Simulation summary

Q: What does PBEsol give for Al-site Ta (site 5 of 5) in TiAl3 (I4/mmm) (4.17% Ta substitution)?
A: The N(E) within ~0.4 eV of E_F is 0.425 states/eV per atom.

Task: estimate the HSE06 result for the (110) surface of SrAuAg (Pnma) (6.0 Å film).
Answer: N(E) within ~0.2 eV of E_F 0.245 states/eV per atom

Task: estimate the MS-PBEl result for SrAgIn2Sn (I4mm).
Answer: N(E) within ~0.4 eV of E_F 0.252 states/eV per atom

Task: estimate the r²SCAN result for a neutral vacant Pt site (8-fold site) in Nb4Pt5Sn5 (I-4) (relative to the pure elements, supercell of 28 atoms).
Answer: E_f 4.31 eV

Task: estimate the HSEsol result for the (100) surface of Ti3MoN2 (C2/m) (8.5 Å film).
Answer: work function Φ 3.31 eV

Q: What does GAM give for P-site As (site 3 of 3) in La2Ni4GeP3 (Cmm2) (1 out of 9) (remark: doubtful: it includes the strain energy of another functional's geometry)?
A: The energy of substitution is 0.34 eV.

Task: estimate the BEEF-vdW result for a neutral Ge-on-Si antisite (next to 3 Ge and 1 Sn) in Si2GeSn (P1) (32-atom cell, from the pure elements) (remark: doubtful: it includes the strain energy of another functional's geometry).
Answer: E_f -0.11 eV

Task: estimate the r²SCAN+rVV10 result for a neutral vacant Te site (site 1 of 3) in PdTa2Te6 (C2/m) (periodic cell with 27 atoms).
Answer: mean outward relaxation of the nearest neighbours around the defect 0.122 Å and maximum host-atom displacement 0.268 Å

Q: What does RPA@r²SCAN give for CsRbH2Br3Cl (C2)?
A: The ΔH_f is -1.27 eV/atom.

Task: estimate the mBEEF result for the (110) surface of Y3ScAg2 (P4/mmm) (10.0 Å film).
Answer: work function Φ 3.16 eV

Q: What does r²SCAN give for neutral Ni on the Ti site in MgTiNi4 (F-43m) (periodic cell with 24 atoms)?
A: The mean outward relaxation of the nearest neighbours around the defect is -0.017 Å and the maximum host-atom displacement is 0.139 Å.

Q: What does LDA give for CaMgCu (P31m)?
A: The N(E) within ~0.4 eV of E_F is 0.613 states/eV per atom.